Calculated properties

With DFT (LDA), we obtain for Bi3Tl3Se2STe3 (Cm) (remark: doubtful: the gap is so narrow that the bands may be inverted) a mean electron effective mass of 0.18 electron masses.
Calculations on PdLaSi (#187) (under uniaxial strain of -1.2% in the [11̄00] direction) with PET-MAD-S 1.6 (machine-learned potential) yield a lowest optical phonon at the zone centre (negative if imaginary) of 100.1 cm⁻¹.
With HSEsol, we obtain for TiAl3-type Ga₃Nb (under uniaxial strain of +1.6% in the [001] direction) (remark: without LO-TO splitting) a highest zone-center phonon frequency of 260 cm⁻¹.
Calculations on Ta2Nb3W (Cmmm) with DFT-r2SCAN yield a mean distance from Ta to its 8 nearest neighbours of 2.842 Å.
With PBEsol+D3, we obtain for In2Ga2Te5Se (Cm) (remark: doubtful: it includes the strain energy of another functional's geometry) a formation energy of -0.28 eV per atom.
Calculations on Li₆AsSb (#187) with HSE12s yield a calculated band gap of 0.84 eV.
Calculations on ReOs (Pmma) with PET-OMAD-S (machine-learned potential) yield a bulk modulus of 361 GPa.
Calculations on LuLaH₄ (#123) ((1,1) superlattice) with DFT-r2SCAN yield a density of states within about 0.4 eV of the Fermi level of 0.252 states/eV per atom, a Drude plasma energy (mean over directions) of 3.997 eV, a Drude plasma energy (in the basal plane) of 4.010 eV, a Drude plasma energy (along c) of 3.971 eV, a resistivity times mean free path, ρλ (mean over directions) of 17.56 10⁻¹⁶ Ω m² and a resistivity times mean free path, ρλ (in the basal plane) of 17.33 10⁻¹⁶ Ω m².